First-principles data

According to VASP (PBEsol with hybrid band edges), aluminum-doped 4H-SiC with a doping concentration of 10^19 cm⁻³, annealed at 1250 °C after growth at 1600 °C, an anion share of 0.9 and a hydrogen pressure of 10^−4 bar (remark: hydrogen from H2 or its compound with the anion, whichever gives it the lower chemical potential) has a log10 of the holes per cm³ of 16.63, a log10 of the compensating charge per cm³ of 15.59, a log10 of the solubility per cm³ of 19.44 and a supersaturation of -0.280 eV.
According to VASP (PBEsol with hybrid band edges), SnSe doped to 10^18.9 cm⁻³ with sodium and grown at 400 °C in 10^−3 bar of hydrogen with the anion chemical potential a fraction 1 of the way from the anion-poor to the anion-rich limit has a log10 of the holes per cm³ of 18.95, an acceptor level of 0.00163 eV, a log10 of the compensating charge per cm³ of 13.31 and a supersaturation of -0.247 eV.
At the DFT code (r2SCAN) level, WS2 with 10^20.4 tantalum dopant atoms per cubic centimetre, synthesized at 600 °C with the anion share set to 0.3 shows a log10 of the holes per cm³ of 20.40 and a supersaturation of -0.0164 eV.
According to VASP (PBEsol), GaAs, doped with 10^17.3 cm⁻³ Be, grown at 900 °C with anion share 0.5 and 10^−1 bar of hydrogen, annealed at 725 °C has a log10 of the holes per cm³ of 17.28, a log10 of the solubility per cm³ of 20.77 and a supersaturation of -1.39 eV.